Calculated properties

Compound	Symmetry	System	Functional	Remark	Result
Mn3Fe4	R3	Pt_Fe center (site 2 of 2), on 1 of 20 sublattice sites	r2SCAN meta-GGA	doubtful: the cells may be in different spin or electronic states, so their differences needn't come from the stated change	cell parameter a 11.03 Å; c-axis length 2.546 Å; ⟨d⟩ from the doped site to its 8 NNs 2.612 Å; change in cell volume per atom 14.01 %
Rb2OsO4	I-42m	-	DFT-LDA	-	electron effective mass 2.54 m_e
Zr4InGe	P4/mcc	-	DFT (PBEsol)	-	N(E) within ~0.4 eV of E_F 0.862 states/eV per atom
LaSi2TaO8	I-4	N_O center (site 2 of 2), on 1 of 32 sublattice sites	vdW-DF2	doubtful: the cells may differ in a second way, such as a distortion that only some of them made, so their differences needn't come from the stated change	computed width of the largest electronic gap close to E_F 1.667 eV; computed electronic gap between occupied and empty levels 1.141 eV
Mn3Cu4Ge2	P-62m	-	DFT (PBEsol)	-	N(E) within ~0.2 eV of E_F 0.553 states/eV per atom; degree of spin polarisation around E_F -24.26 %; shear modulus (VRH average) 64.27 GPa; Hill-averaged Young's modulus 166.9 GPa; elastic stiffness coefficient c11 229.5 GPa; elastic stiffness coefficient c12 101.7 GPa
Ta2CoSi2	C2/m	-	SevenNet-0 (machine-learned potential)	-	atomic volume 14 Å3/atom
VSn2TaTe2Se6	Pm	-	PET-OMat-S (machine-learned potential)	doubtful: it includes the strain energy of another functional's geometry	formation energy per atom -0.4 eV/atom
Ca2MnN3	P-1	(001) slab, 17.3 Å thick film	BEEF-vdW	doubtful	electron work function 3.3 eV
NbBr2I2	Immm	Te_I center (site 1 of 2), on 1 of 16 sublattice sites	rVV10	-	M_tot per cell 1 μB; maximum spin magnetic moment on a single atom 0.341 μB
CoCrO4	Cmcm	-	HSE06 hybrid DFT	-	maximum spin magnetic moment on a single atom 1.058 μB
CoVO4	C2/m	(100) slab, 11.0 Å thick film	DFT (PBEsol)	-	E_vac − E_VBM 7.5 eV
YPtPdIn	-	(110) slab, about 12 Å thick, with cadmium in place of the outermost indium	r2SCAN meta-GGA	-	N(E) within ~0.2 eV of E_F 0.506 states/eV per atom